crystal	case	functional	remark	C_Q(¹⁷O) [MHz]	electric-field-gradient (EFG) asymmetry η
amorphous InGaZnO4 (cooled at 3 K/ps)	O atom (neighbours Ga at 1.80 Å (which has 4 O), Zn at 1.91 Å (4 O), In at 2.21 Å (5 O); 3.5 Å from the defect) at an O vacancy holding one H (charge -1; as H on metal; the missing O was bonded to 2 In and 1 Ga; nearest metals Ga at 1.5 Å, In at 1.8 Å, In at 2.3 Å, Zn at 3.1 Å and Zn at 3.2 Å)	r²SCAN	such values missed their lab check; a learned potential made the glass; it may ionize in a larger cell; metals trap two of the electrons, and in HSE06 such forms are almost never as stable as charge +1; the sign means little, as η is near 1	4.73	0.87